Computed values

Nb6FeSn2 [#157] by HSE06 => density of electronic states g(E) within roughly 0.4 eV on either side of the Fermi level 0.511 states/eV per atom
(010) PbSn5Te6 surface [#12], 13.4 Å film by SCAN => CBM depth below vacuum 4.09 eV